DFT results

r2SCAN+D3(BJ)-ATM predicts that a (100)-oriented surface of Zr$_2$TiGa$_2$ [P4/mbm] (7.0 Å film) has a workfunction of 3.80 eV.
r²SCAN predicts that a neutral O vacancy (site 2 of 4) in GdBiO3 [Cm] (30-atom cell, from the pure elements) has an E$_{form}$ of 4.53 eV.
HISS+SOC predicts that a (10$\bar{1}$0)-oriented surface of K$_4$ZnSb$_2$ [R$\bar{3}$m] (6.9 Å film) has a calculated VBM–CBM gap of 0.00 eV.
PBE0 gives MgZn$_6$O$_7$ [R3m] a calculated max. energy gap near E$_F$ of 3.291 eV and a calculated HOMO-LUMO energy gap ΔE$_{HL}$ of 3.291 eV.